Computed values

DFT (r2SCAN) run on beta-Si3N4, vacancy–O complex (VSi–ON), charge -3, on the N site with 3 Si at 1.73 Å, atom: N with 2 Si at 1.61 to 1.62 Å, 1.9 Å from the defect finished: QTAIM atomic charge of N in the ground state = -2.21 e, Bader charge difference Δq of N (defective minus pristine crystal) = 0.10 e